Simulation summary

| formula | space group | system | theory | remark | quadrupolar coupling constant χ of oxygen-17 [MHz] | atomic spin population (Voronoi partitioning) [electrons] |
|---|---|---|---|---|---|---|
| monoclinic HfO2 | P2_1/c | substitutional Ir on the Hf site, charge -2, spin 1/2, about C1 symmetry, nucleus: O with 2 Hf at 1.94 to 1.95 Å, 2.96 Å from the atom with the most spin | r2SCAN on HSE06 geometries | this charge is never the stable one | 1.17 | 0.011 |